Calculations on LiSc₄Ir₂ (R3̄m, No. 166) with DFT-r2SCAN yield a crystal density of 7.106 g/cm³, a mean nearest-neighbour distance of 2.746 Å, a unit-cell parameter a of 4.580 Å, a unit-cell edge length c of 22.04 Å and an average of the 14 shortest interatomic distances from the Li site of 2.989 Å.